[PBE+D4] AlIn2Ga3Sb6 (space group P31m, no. 157): formation energy = -0.07 eV per atom
[PBE] bcc gold, Ag_Au, substitution level 1/32 (remark: doubtful): density of states within about 0.4 eV of the Fermi level = 0.282 states/eV per atom
[PBE0] B2NP (space group R3m): calculated widest gap near the Fermi level = 1.897 eV, calculated gap between filled and empty levels = 1.897 eV
[PBEsol] SnGeSi (space group Imm2, no. 44), (100) slab, H-capped slab of thickness 4.1 Å: surface energy relative to the bulk and H2 molecules = 0.304 J/m²
[LDA] α-moly disilicide, (001) slab, 3.9 Å thick: density of states within about 0.2 eV of the Fermi level = 1.124 states/eV per atom
[LDA] NbSnS2Se2 (space group P2/m, no. 10) (remark: doubtful: it includes the strain energy of another functional's geometry): formation energy = -0.65 eV per atom
[HSE06@PBE] Cd2ZnSSe2 (space group Cm, no. 8), (010) slab, 8.4 Å thick: electron affinity = 4.04 eV
[PET-OMat-S (machine-learned potential)] TiCuAl3 (space group P3m1, no. 156): elastic constant C44 = 44.09 GPa, Poisson's ratio (Hill average) = 0.282, longitudinal speed of sound in a polycrystal = 6.300 km/s, transverse speed of sound in a polycrystal = 3.468 km/s, elastic Debye temperature = 450.7 K